Computed values

Compound & Space group & Case & Method & Remark & Result & measured \\
\hline
AuAsS4 & C2/c & - & r2SCAN & - & hole effective mass m$_h$* harmonically averaged over directions 1.768 m_e & - \\
Ta$_4$Ir$_5$P$_5$ & No. 82 & at 4 GPa & PBEsol & - & hole effective mass m$_h$* harmonically averaged over directions 2.165 m_e & - \\
palmierite-type Ba$_3$Nb$_2$O$_8$ & - & +0.5% biaxial strain in the (0001) plane & revTPSS & doubtful & hole effective mass m$_h$* harmonically averaged over directions 3.287 m_e & - \\
Cs$_3$TaSe$_4$ & No. 121 & - & r2SCAN & - & hole effective mass m$_h$* harmonically averaged over directions 2.343 m_e & - \\
indium oxide & No. 12 & +1.5% biaxial strain in the (001) plane & r2SCAN & - & hole effective mass m$_h$* harmonically averaged over directions 1.814 m_e; E$_{strained}$ − E$_{unstrained}$ 3.080 meV per atom; average in-plane stress (tensile positive) 1.999 GPa & - \\
MgZnSe$_2$ & No. 156 & - & LDA & - & hole effective mass m$_h$* harmonically averaged over directions 0.331 m_e & - \\
SnReF$_6$ & No. 148 & on the lattice of PbReF6 & r2SCAN & - & hole effective mass m$_h$* harmonically averaged over directions 2.790 m_e; highest spin moment of any atom 2.425 μ_B & - \\
rhombohedral selenium & No. 148 & at 3 GPa & r²SCAN+D3(BJ) & doubtful & hole effective mass m$_h$* harmonically averaged over directions 0.822 m_e & Se (trigonal, P3121) at ambient pressure: hole mass 1.4 m_e (density-of-states) \\